Task: estimate the LAK on r2SCAN geometries result for an O atom (bonded to 1 In, 1 Ga and 1 Zn; 2.63 Å from the defect) at interstitial H (charge -1; as H on metal; nearest metals Ga at 1.5 Å, Ga at 2.5 Å, Zn at 2.8 Å, Ga at 3.3 Å and Ga at 3.4 Å) in amorphous InGaZnO₄ with a low mass density of 5.53 g cm⁻³ (remark: such values missed their lab check; a learned potential made the glass; usually not the lowest form at this charge; includes a lasting rearrangement of the glass).
Answer: quadrupole coupling C_Q of ¹⁷O 4.64 MHz